First-principles data

| compound | case | functional | remark | C_Q (e²qQ/h) of ¹⁷O [MHz] |
|---|---|---|---|---|
| amorphous InGaZnO4 (a-InGaZnO4) | O atom (bonded to 2 In, 1 Ga and 1 Zn; 3.96 Å from the defect) at interstitial H (charge -1; as H on metal; nearest metals In at 1.9 Å, In at 1.9 Å, Ga at 2.8 Å, Ga at 2.8 Å and Zn at 3.2 Å) | LAK on r²SCAN geometries | such values missed their lab check; a learned potential made the glass; usually not the lowest form at this charge; includes a lasting rearrangement of the glass | -3.32 |